Formula; Space group; Theory; Bulk elastic modulus [GPa]
Sc4FeCu; P4/mmm; DFT (r2SCAN); 68